formula & space group & case & functional & lowest optical phonon at the zone centre (negative if imaginary) [cm⁻¹] \\
\hline
ordered GaTe$_{0.5}$Se$_{0.5}$ & R3m, rhombohedral & biaxially strained by -1.5% in the (0001) plane & r2SCAN+rVV10 & 52.85 \\